Calculations on a Ga atom (with a share of the trapped electrons; neighbours O at 1.83, 1.92 and 1.98 Å; nearest metal Ga at 2.47 Å; 1.69 Å from the defect) at an O vacancy (charge 0; the missing O was bonded to 2 Ga; nearest metals Ga at 1.6 Å, Ga at 1.7 Å, Ga at 2.6 Å, In at 3.3 Å and In at 3.5 Å) in amorphous InGaO_x (In/Ga = 1/2) with r²SCAN (remark: a learned potential made the glass) yield a defect-induced increase in the s-electron population of the atom's sphere of 0.09.

With r2SCAN with a full core hole, we obtain for an O atom (neighbours Ga at 1.84 Å (which has 4 O), Zn at 2.02 Å (4 O), In at 2.03 Å (4 O); 3.01 Å from the defect) at an O vacancy (charge 0; the missing O was bonded to 1 In and 2 Zn; nearest metals Zn at 1.7 Å, Zn at 1.7 Å, In at 2.5 Å, Ga at 3.6 Å and Zn at 3.6 Å) in amorphous InGaZnO4 cooled from the melt at 270 K/ps (1 eV smearing, energy calibration from the experimental ZnO peak position) (remark: such values missed their lab check; a learned potential made the glass) a X-ray absorption onset E_onset at the O K edge (0.25 Mb criterion) of 530.93 eV, an E_centroid (O K-edge XAS, 528–548 eV) of 538.68 eV, a photon energy of the 1st of 5 absorption maxima at the oxygen K edge of 531.4 eV, an absorption peak position E_peak at the O K edge (peak 2 of 5) of 534.8 eV, an O K-edge XAS peak energy E_peak (3rd of 5) of 539.3 eV and a position of the 4th of 5 absorption peaks at the O K edge of 543.9 eV.

Calculations on the aqueous oxidation of the Ge-Si bond of Ge(SiH3)3-SiH3 (a cluster model of SiGe) by H2O2 with NH3 (3 further explicit waters, etchant at 1 mol/L, its parts already together, multistep oxidation) with r2SCAN-D4/SMD//B3LYP-D4 (remark: this method missed its lab check; the change with temperature is unreliable; ωB97M-V's barriers for Ge and SiGe are far above those from measured etch rates) yield a log10 of the Eyring rate constant per bond (s⁻¹) at 80 °C and 1 M preassociated etchant of 2.8.

Calculations on a free-standing (101) slab of tetragonal (P42/nmc) Hf0.5Zr0.5O2 with 6 cation layers (indices on the 3.6×3.6×5.2 Å cell, Hf/Zr in alternate planes, no passivation, 2 Sc_Hf and 1 V_O per 45 Å² supercell, dopants in the top cation layer) with r2SCAN+rVV10 (remark: not checked against measurements; the doped film is only metastable) yield a mean CN_eff(Sc) of 5.45, an avg. bond length (Sc) of 2.138 angstrom, an average net Bader charge per Sc atom of 2.12 e, a distance between the two closest Sc atoms of 3.42 angstrom, a separation of the closest Sc–V_O pair of 2.20 angstrom and an avg. bond-vector change (far from dopants) of 0.01 angstrom.